Computed values

α-CF4 [C2/c], +1.5% biaxial strain in the (001) plane
functional: rVV10
strain energy Es: 0.287 meV per atom
average in-plane stress (σxx + σyy)/2 (tensile > 0): 0.233 GPa

Ag2HgGeSOTe2 [P1], -1% biaxial strain in the (001) plane
functional: PBEsol
strain energy Es: 0.708 meV per atom
average in-plane stress (σxx + σyy)/2 (tensile > 0): -0.431 GPa

TiSiO4 [Pmmm], -1% biaxial strain in the (001) plane
functional: PBEsol
strain energy Es: 4.313 meV per atom
average in-plane stress (σxx + σyy)/2 (tensile > 0): -7.206 GPa

GeSb2Te4 [R-3m], +4.5% biaxial strain in the (0001) plane, other dimensions held
functional: PET-OMat-S (machine-learned potential)
strain energy Es: 31.37 meV per atom
average in-plane stress (σxx + σyy)/2 (tensile > 0): 2.999 GPa

Sr4Te3S [Pm-3m], +2% uniaxial strain along [001]
functional: LDA
strain energy Es: 3.436 meV per atom
applied uniaxial stress (σ > 0 for tension): 1.784 GPa

PtNiSi2 [Pm], +1.6% biaxial strain in the (001) plane
functional: SevenNet-l3i5 (machine-learned potential)
strain energy Es: 3.633 meV per atom
average in-plane stress (σxx + σyy)/2 (tensile > 0): 2.632 GPa

CaAgTeF [P4/nmm], -1% uniaxial strain along [001]
functional: PBEsol
strain energy Es: 0.310 meV per atom
applied uniaxial stress (σ > 0 for tension): -0.473 GPa

HfTiSnS6 [R-3], +2.25% uniaxial strain along [11-20]
functional: rev-vdW-DF2
strain energy Es: 3.263 meV per atom
applied uniaxial stress (σ > 0 for tension): 2.218 GPa

InGa4N2As3 [R3m], +1.2% uniaxial strain along [11-20]
functional: PBEsol
strain energy Es: 0.730 meV per atom
applied uniaxial stress (σ > 0 for tension): 0.974 GPa

Sc2FeGa4Sn2 [I4/mmm], -0.75% biaxial strain in the (001) plane
functional: MACE-MPA-0 (machine-learned potential)
strain energy Es: 0.874 meV per atom
average in-plane stress (σxx + σyy)/2 (tensile > 0): -0.991 GPa

MgZnSSe [Pm], -1.6% biaxial strain in the (001) plane
functional: PBEsol
strain energy Es: 3.998 meV per atom
average in-plane stress (σxx + σyy)/2 (tensile > 0): -1.710 GPa

ScInAl2N4 [P3m1], -3% uniaxial strain along [0001], other dimensions held
functional: PBEsol
strain energy Es: 9.835 meV per atom
applied uniaxial stress (σ > 0 for tension): -8.078 GPa

NiPd5Si3 [I-4m2], -1.5% uniaxial strain along [100]
functional: SevenNet-l3i5 (machine-learned potential)
strain energy Es: 1.265 meV per atom
applied uniaxial stress (σ > 0 for tension): -1.726 GPa

Cs2InBiBr6 [Fm-3m], +2% biaxial strain in the (001) plane
functional: PET-OMat-S (machine-learned potential)
strain energy Es: 3.334 meV per atom
average in-plane stress (σxx + σyy)/2 (tensile > 0): 0.581 GPa

C [R-3m], -1% uniaxial strain along [0001]
functional: GFN1-xTB (tight binding)
strain energy Es: 0.072 meV per atom
applied uniaxial stress (σ > 0 for tension): -0.293 GPa

vysotskite (PdS) [P42/m], +2.4% uniaxial strain along [100], other dimensions held
functional: BEEF-vdW
strain energy Es: 4.410 meV per atom
applied uniaxial stress (σ > 0 for tension): 3.350 GPa

LaAg2O4 [I41/a], +1.5% biaxial strain in the (001) plane, other dimensions held
functional: PET-MAD-S 1.6+D3(BJ) (machine-learned potential)
strain energy Es: 4.498 meV per atom
average in-plane stress (σxx + σyy)/2 (tensile > 0): 3.447 GPa

Mg6Pd2AlGa [Pmm2], +1% uniaxial strain along [010]
functional: r2SCAN
remark: doubtful
strain energy Es: 0.359 meV per atom

Cd3Zn3Se5Te [P3m1], +1.6% biaxial strain in the (0001) plane
functional: r2SCAN
strain energy Es: 3.629 meV per atom
average in-plane stress (σxx + σyy)/2 (tensile > 0): 1.469 GPa

SiO2 [P6322], -2.4% uniaxial strain along [11-20], other dimensions held
functional: Vashishta (force field)
remark: doubtful: the cells may differ in a second way, such as a distortion that only some of them made, so their differences needn't come from the stated change
strain energy Es: 0.652 meV per atom
applied uniaxial stress (σ > 0 for tension): -1.068 GPa

Ta4SnC2Se [P-6m2], +3% uniaxial strain along [1-100], other dimensions held
functional: PBEsol
remark: doubtful
strain energy Es: 11.79 meV per atom

Nb3Sb [Pm-3n], +2% uniaxial strain along [001], other dimensions held
functional: PET-OMat-S (machine-learned potential)
strain energy Es: 4.947 meV per atom
applied uniaxial stress (σ > 0 for tension): 4.131 GPa

C14H14N4O4 [P-1], +3% biaxial strain in the (001) plane, other dimensions held
functional: r²SCAN+D3(BJ)
strain energy Es: 2.751 meV per atom
average in-plane stress (σxx + σyy)/2 (tensile > 0): 1.420 GPa

AgZnGaS3 [Cm], -2% biaxial strain in the (001) plane
functional: PET-OMAD-S (machine-learned potential)
strain energy Es: 4.750 meV per atom
average in-plane stress (σxx + σyy)/2 (tensile > 0): -1.892 GPa

Ba2AgSbO6 [I4/m], -2.4% uniaxial strain along [001]
functional: HSE06
strain energy Es: 2.386 meV per atom
applied uniaxial stress (σ > 0 for tension): -2.220 GPa

double perovskite NaLa2TaO6, -1.5% biaxial strain in the (001) plane
functional: PBEsol
strain energy Es: 4.327 meV per atom
average in-plane stress (σxx + σyy)/2 (tensile > 0): -3.184 GPa

β-Y2NCl3 [C2/m], +2.4% uniaxial strain along [010]
functional: PET-OMAD-S (machine-learned potential)
strain energy Es: 3.296 meV per atom
applied uniaxial stress (σ > 0 for tension): 1.961 GPa

V3Se4 [P-1], +1.5% uniaxial strain along [001], other dimensions held
functional: r2SCAN
remark: doubtful
strain energy Es: 7.385 meV per atom
applied uniaxial stress (σ > 0 for tension): 1.545 GPa

MnTeS2 [R-3m], -2% biaxial strain in the (0001) plane
functional: PBEsol
strain energy Es: 8.036 meV per atom
average in-plane stress (σxx + σyy)/2 (tensile > 0): -3.415 GPa

C5Cl3MnO5Sn [P21/c], -2% biaxial strain in the (001) plane
functional: rVV10
strain energy Es: 1.219 meV per atom
average in-plane stress (σxx + σyy)/2 (tensile > 0): -0.539 GPa

Hf8NiPd [P4/mmm], -2% uniaxial strain along [110]
functional: MACE-MPA-0 (machine-learned potential)
strain energy Es: 1.934 meV per atom
applied uniaxial stress (σ > 0 for tension): -1.490 GPa

In3Al2P5 [R3m], -2% biaxial strain in the (11-20) plane
functional: PET-OMat-S (machine-learned potential)
strain energy Es: 8.125 meV per atom
average in-plane stress (σxx + σyy)/2 (tensile > 0): -2.756 GPa